Si at the Σ9 (221)[1-10] symmetric tilt boundary in body-centred cubic Mo, on Mo sites, solute coverage 3.36 atoms/nm²
functional: LAK + Landauer transport
remark: the same calculation in r2SCAN missed its lab check on pure metals' clean boundaries; may not be converged
change in specific resistance relative to the clean grain boundary: 0.313 fΩ m²
resistance–area product (RA): 1.26 fΩ m²
average electron reflection coefficient: 59.1 %
area-normalised Landauer conductance, G/A: 0.4702 ×10¹⁵ S/m²

Cl at the Σ13 (320)[001] symmetric tilt grain boundary in fcc Cu, substituting for Cu, 1.45 solute atoms per nm²
functional: r2SCAN + Landauer transport
remark: this method missed its lab check on pure metals' clean boundaries; may not be converged
change in specific resistance relative to the clean grain boundary: 0.227 fΩ m²
resistance–area product (RA): 0.344 fΩ m²
average electron reflection coefficient: 28.6 %
area-normalised Landauer conductance, G/A: 0.8316 ×10¹⁵ S/m²